Calculated properties

LAK on r²SCAN geometries run on amorphous 1:1:2 indium-gallium-zinc oxide, O atom (bonded to 2 Ga and 1 Zn; to 1 Ga and 2 Zn without the defect; 3.23 Å from the defect) at an O vacancy with one H 2.2 Å away (charge -1; as H on metal; the missing O was bonded to 2 Ga and 1 Zn; the metals nearest to the vacant site are Ga at 1.6 Å, Zn at 1.7 Å, Ga at 2.7 Å, Zn at 3.1 Å and Zn at 3.2 Å) (remark: such values missed their lab check; a learned potential made the glass; metals trap two of the electrons, and in HSE06 such forms are almost never as stable as charge +1; includes a lasting rearrangement of the glass) finished: quadrupole coupling C_Q of ¹⁷O = 5.43 MHz
LDA on r²SCAN+rVV10 geometries run on free-standing Hf0.5Zr0.5O2 slab (parent phase: tetragonal P42/nmc, orientation: (112), cation layers: 8), 1 NH-for-O substitution(s) per 37 Å² surface cell on each side, layer-by-layer Hf/Zr ordering, indices of the 3.6 × 3.6 × 5.2 Å bulk cell (remark: not checked against measurements; it may have no barrier to the lower form; rough, as the bare film leaves this phase; only metastable) finished: energy change from the bare film (per O replaced by NH, taking up NH3 and giving off H2O, negative if favorable) = 1.257 eV
HSE06 ΔSCF run on commensurately grown Si0.5Ge0.5 on the (001) surface of silicon, Ge atom (bonded to 1 H at 1.68 Å, 1 Si at 2.37 Å and 2 Ge at 2.40 to 2.41 Å; bonded to the added H; 7.5 Å into the Si0.5Ge0.5 from the other interface) at interstitial H (charge +1; 8.2 Å into the Si0.5Ge0.5 from the interface) in a stack (remark: atoms' shifts narrowly missed their lab check; one small model of the interface) finished: core-level Ge 2p binding-energy shift (relative to the mean line inside the Si0.5Ge0.5 without the defect) = 0.98 eV
binary-encounter-Bethe (BEB) theory on G0W0 levels//ωB97X-D3(BJ) run on gaseous InBr2I, name: dibromoiodoindium (remark: not checked against measurements) finished: electron-impact ionization rate coefficient (Maxwellian electrons, kT = 2 eV) = 6.4e-16 m³/s, electron-impact ionization rate coefficient (Maxwellian electrons, kT = 3 eV) = 5.2e-15 m³/s, electron-impact ionization rate coefficient (Maxwellian electrons, kT = 5 eV) = 3.2e-14 m³/s, electron-impact ionization rate coefficient (Maxwellian electrons, kT = 10 eV) = 1.5e-13 m³/s
DD-r²SCAN run on molybdenite (molybdenum(IV) sulfide) in P63/mmc, C_{S}, net spin moment: 0 μB for charge 0, 1 μB for charge -1 (remark: such values missed their lab check) finished: vertical emission energy if radiative (electron capture at charge 0) = 0.70 eV, vertical photoionization energy (electron release from charge -1) = 0.94 eV, vertical emission energy if radiative (hole capture at charge -1) = 0.43 eV, vertical photoionization energy (hole release from charge 0) = 0.67 eV
r²SCAN+rVV10//rev-vdW-DF2 run on the reaction AlH(CH3)2* → Al(CH3)2* + H* on Al-terminated Al3Ta(110) precovered with 5.7 I per nm², 1.4 nm² cell (remark: the same calculation in rev-vdW-DF2 missed its lab check on clean surfaces' barriers; it binds differently on the clean surface) finished: energy of the transition state less that on the clean surface, both relative to the gas = 0.24 eV
transition-state theory on ωB97M-V//r²SCAN+rVV10 run on amorphous SiO2 with 4.1 F per nm², ligand transfer F* + SnCl4 → Cl* + SnFCl3, which hands Cl to a top Si atom (originally bonded to 3 O and 1 F), 1.45 nm² cell (remark: r2SCAN+rVV10 missed its lab check on barriers; one patch of a glass that a learned potential made; the surface is metastable, as it has a lower form) finished: log10 of the rate of crossing the barrier in s⁻¹ (from the gas at 1 Torr, per free site, 150 °C) = -12.6, log10 of the rate of crossing the barrier in s⁻¹ (from the gas at 1 Torr, per free site, 250 °C) = -10.1, log10 of the rate of crossing the barrier in s⁻¹ (from the gas at 1 Torr, per free site, 350 °C) = -8.4, log10 of the rate constant of crossing the barrier in s⁻¹ (from the adsorbed state, 150 °C) = -7.9, log10 of the rate constant of crossing the barrier in s⁻¹ (from the adsorbed state, 250 °C) = -4.2, log10 of the rate constant of crossing the barrier in s⁻¹ (from the adsorbed state, 350 °C) = -1.7
r²SCAN ΔSCF on HSE06 geometries run on SiO2/Si(001) under 1.5% biaxial compressive strain, Si atom (bonded to 3 Si at 2.34 to 2.40 Å; 3.5 Å from the defect's centre; 7.6 Å into the Si from the interface) at a Si vacancy (charge -2; 7.7 Å into the Si from the interface) in a stack (remark: atoms' shifts narrowly missed their lab check; one small model of the interface; the frozen core made Si's shifts 12% too large in test molecules) finished: core-level Si 2p binding-energy shift (relative to the mean line inside the Si without the defect) = -1.04 eV